Computed values

Calculations on an O atom (neighbours Ga at 1.82 Å (which has 4 O), In at 2.16 Å (6 O), In at 2.28 Å (4 O); 2.71 Å from the defect) at interstitial H (charge -1; as H on metal; nearest metals In at 1.7 Å, Ga at 2.9 Å, In at 2.9 Å, Ga at 3.4 Å and Ga at 3.5 Å) in a-InGaZnO4 (low density, 5.53 g/cc) with LAK ΔSCF on r²SCAN geometries (remark: not checked against measurements; a learned potential made the glass; usually not the lowest form at this charge; includes a lasting rearrangement of the glass; without the cell's charged background, about 0.2 eV higher per unit of positive charge) yield a ΔBE(O 1s) relative to the O mean in the defect-free film of -0.60 eV.

With HSE06 hybrid DFT, we obtain for an interstitial hydrogen atom paired with a carbon-for-oxygen substitution in baddeleyite-type hafnia (3-fold Hf-coordinated O site, mean distance 2.08 Å, total magnetic moment 0 μB for q = +3 and 1 μB for q = +2, metastable configuration for q = +2) (remark: it has rearranged away from the named sites; one charge is never the lowest (negative U)) a total mass-weighted distortion ΔQ (+3/+2) of 3.45 amu^½ Å and a largest single-atom relaxation between charge states +3 and +2 of 0.27 Å.

Calculations on Pb2Bi2Te5 in P-3m1 (crystal structure from r2SCAN) with r²SCAN + Boltzmann transport with a constant relaxation time (remark: this method missed its lab check on Hall coefficients for a constant mean free path; without dispersion, so weakly bound layers or chains may lie too far apart; its Fermi surface is small, so slight doping could change this greatly; it has a gap, or nearly one, in some functional, so may be no metal; so anisotropic that a polycrystal's value can lie far from the mean) yield an ordinary Hall coefficient R0 at 295 K in a weak field parallel to a (negative for electron-like carriers) of 144 ×10⁻¹⁰ m³/C, a low-field ordinary Hall coefficient RH at 295 K for B ∥ c of 236 ×10⁻¹⁰ m³/C and a low-field ordinary Hall constant at 295 K, averaged over field directions (positive if hole-like) of 175 ×10⁻¹⁰ m³/C.

Calculations on gaseous NiI (name: nickel monoiodide) with B2GP-PLYP-D3(BJ)//ωB97X-D3(BJ) (remark: not checked against measurements; the double hybrid and the other functionals disagree; a ground state's spin is unsure; an electronic state is unsure) yield an electron affinity (adiabatic) of 0.50 eV.

Calculations on the migration of a substitutional Re impurity atom into a neighboring V_Ru in ruthenium metal in P63/mmc (jump vector (0.33, 0.67, 0.5) in fractional coordinates, jump length 2.64 Å) with PBEsol + a wind-force scattering model (remark: the same calculation in r2SCAN missed its lab check; its sign is often wrong in transition metals) yield an electron-wind coefficient K = Z*_wind ρ for current along the jump (negative for a push along the electron flow) of 172 micro-ohm cm.

With ωB97M-V//ωB97X-D3(BJ), we obtain for TiI4 + SiH2Cl2 → Ti(SiHCl2)I3 + HI (silylation, gas phase) (remark: not checked against measurements) a ΔH‡(298 K) relative to separated reactants on the singlet surface of 183.4 kJ/mol.

Calculations on a rhodium-for-silicon substitution in β-silicon nitride (lowest formation energy configuration for each q) with r2SCAN meta-GGA (remark: the supercell may bias an open shell's anisotropy; not checked against measurements) yield a lowest principal value of the force dipole tensor at defect charge q = -1, Fermi level at the top of the valence band (positive when it dilates the crystal) of 4.5 eV, an elastic dipole tensor, middle principal component, q = -1, EF at VBM, positive if the defect expands the lattice of 17.5 eV and a highest elastic dipole principal value for the defect with charge -1, Fermi level at the top of the valence band (expansion positive) of 21.5 eV.

With dielectric-dependent range-separated hybrid r²SCAN, we obtain for W on Se's site in free-standing monolayer WSSe (Janus 2H) (remark: such values missed their lab check) an ε(+/2+) − Ev of -0.21 eV, an Ec − ε(+/2+) of 2.97 eV, an absolute (+2/+1) transition level (vacuum level = 0) of -6.32 eV, an ε(0/+) − Ev of 1.11 eV, an Ec − ε(0/+) of 1.65 eV and an absolute (+1/0) transition level (vacuum level = 0) of -5.00 eV.